Computed values

Within DFT-r2SCAN, an O atom (neighbours Zn at 2.05 Å (which has 4 O), Zn at 2.07 Å (4 O), In at 2.15 Å (4 O), In at 2.17 Å (5 O); 2.92 Å from the defect) at an O vacancy (charge +1; the missing O was bonded to 3 In and 1 Ga; nearest metals In at 2.4 Å, In at 2.4 Å, In at 2.6 Å, Ga at 2.9 Å and Zn at 3.1 Å) in amorphous InGaZnO_x (In/Ga/Zn molar ratio 1/2/1) (remark: a learned potential made the glass; it may ionize in a larger cell; this form is never the stable one in HSE06) is found to have a net s spin on the atom (in its PAW sphere) of 0.011 electrons and a net p spin on the atom (in its PAW sphere) of 0.068 electrons.

Within LAK on r²SCAN geometries, an O atom (bonded to 2 Ga at 1.77 to 1.79 Å) in amorphous Ga-Zn-O with Ga:Zn = 5:1 (defect-free, quenched sample 2) (remark: such values missed their lab check; a learned potential made the glass) is found to have a quadrupole coupling C_Q of ¹⁷O of -4.73 MHz.

The reaction Sr(CH3)* + F* + Al(CH3)3(g) → Sr(CH3)2* + AlF(CH3)2(g) at a top Sr atom (originally bonded to 7 F) on SrF$_{2}$(111) surface (1.29 nm² cell) was studied in r²SCAN+rVV10 (remark: not checked against measurements), where its reaction energy of the ligand's uptake equals 1.05 eV.

Within harmonic transition-state theory on RPBE//rev-vdW-DF2, the reaction PO* → O* + P* on Co(0001) is found to have a log10 of the forward rate constant in s⁻¹ (200 °C) of 3.1, a log10 of the forward rate constant in s⁻¹ (300 °C) of 4.7, a log10 of the forward rate constant in s⁻¹ (400 °C) of 5.9 and a log10 of the backward rate constant in s⁻¹ (300 °C, per site at unit coverages) of 5.3.